Calculated properties

the decomposition TiH(CH₃)Cl₂* → Ti(CH₃)Cl₂* + H* over Al-terminated γ-TiAl(110) was studied in harmonic transition-state theory on r²SCAN+rVV10//rev-vdW-DF2 (remark: the same calculation in rev-vdW-DF2 missed its lab check on barriers; the slab's lower magnetic state isn't used), where its log10 of the rate constant of the forward reaction in s⁻¹ at 200 °C equals 8.6, its log10 of the rate constant of the forward reaction in s⁻¹ at 300 °C equals 9.5 and its log10 of the rate constant of the forward reaction in s⁻¹ at 400 °C equals 10.1.